Computed values

According to PBEsol on r²SCAN geometries, a single interstitial Ga atom in a-TiB2 (largest-void insertion with ionic relaxation, mean of the per-site values) (remark: the same calculation in r2SCAN missed its lab check; a learned potential made the glass; other atoms move most in some hops; the glass settled further at some sites; an estimate, as the glass settled further at some sites; single hops understate the barrier to diffusion) has a transition-state solution energy for the easiest hop, relative to bulk gallium of 2.12 eV.
At the HSE06 level, a defect pair of a Si-site vacancy and Sn at the Ge position in zinc-blende SiGe (an ordered alloy, charge +1, spin 1/2, about Cs symmetry, nucleus: Si with 3 Ge at 2.39 to 2.44 Å and 1 Sn at 2.71 Å, 4.37 Å from the atom with the most spin, mean of 2 alike) (remark: sensitive to the k-mesh; rough, as it's sensitive to the k-mesh; the isotropic part lacks core polarization) shows a weakest principal silicon-29 hyperfine coupling of -5.88 MHz, an intermediate-magnitude principal value of the ²⁹Si hyperfine tensor of -6.55 MHz and a largest-magnitude principal component of A(²⁹Si) of -11.5 MHz.
According to optB88-vdW//rev-vdW-DF2, the reaction AlH(CH3)2* → AlH(CH3)* + CH3* on Al/Co-terminated CoAl(110) precovered with 6.6 CH3 per nm² (supercell area of 0.91 nm²) (remark: the same calculation in rev-vdW-DF2 missed its lab check on clean surfaces' barriers; the layer rearranges into a higher form than its reference, and a lower one may exist; the saddle has no imaginary mode on a rigid slab) has a transition-state energy relative to the adsorbed reactant of 1.22 eV and a reverse activation barrier from the separately adsorbed products of 0.95 eV.
According to r²SCAN, a defect pair of Mg at the Ga position and Ge at the Ga position in GaN (gallium mononitride) (charge 0, atom: N with 1 Ge at 1.84 Å, 2 Ga at 1.95 to 1.96 Å and 1 Mg at 2.07 Å, 1.8 Å from the defect) has a net Bader charge on N in the ground state of -1.71 e and a Δq_Bader(N) relative to the pristine bulk of -0.10 e.
At the r²SCAN level, the Al-P pair (Al on Ru's site and P on Ru's site) in Ru in P63/mmc (96-site supercell, 4.25 Å apart, on lattice sites 4.27 Å apart, sharing 3 host neighbours) (remark: this method missed its lab check on indium's pairs in Cu and Ag; the interaction reaches far, so further shells and periodic images may matter) shows a pair binding energy (positive when binding is favorable) of -0.299 eV.
At the LDA on r²SCAN+rVV10 geometries level, a free-standing (-111) slab of monoclinic (P21/c) ZrO2 with 6 cation layers (2x1 cell, bare film, La-doped at 2 Zr sites with 1 O vacancy, cell area 89 Å², dopants in the 2nd cation layer) (remark: the same calculation in r2SCAN+rVV10 missed its lab check) shows an E_seg vs. slab center (negative favors segregation) of -0.257 eV per La.
At the collision-limit rate theory on r²SCAN-D4//ωB97X-D3(BJ) level, the gas-phase ligand exchange Co(tmeda)Cl2 + SiH3N(CH3)2 → Co(N(CH3)2)(tmeda)Cl + SiH3Cl (tmeda: tetramethylethylenediamine) (remark: not checked against measurements; no saddle was found, and the real rate may be far lower) shows a decadic logarithm of an upper limit on the reaction rate constant in cm³ per molecule per second at 100 °C in the high-pressure limit of -21.0, a decadic logarithm of an upper limit on the reaction rate constant in cm³ per molecule per second at 200 °C in the high-pressure limit of -18.7, a decadic logarithm of an upper limit on the reaction rate constant in cm³ per molecule per second at 300 °C in the high-pressure limit of -17.2 and a decadic logarithm of an upper limit on the reaction rate constant in cm³ per molecule per second at 400 °C in the high-pressure limit of -16.2.
According to PBEsol on HSE06 geometries, a defect pair of S at the O position and C at the Si position in α-quartz silicon(IV) oxide (charge +1, spin 1/2, about C1 symmetry, nucleus: Si with 3 O at 1.61 Å and 1 S at 2.09 Å, 2.09 Å from the atom with the most spin) (remark: the isotropic part lacks core polarization) has an isotropic hyperfine constant a(²⁹Si) of 27.0 MHz and a b(²⁹Si) (A∥ = a + 2b) of 0.32 MHz.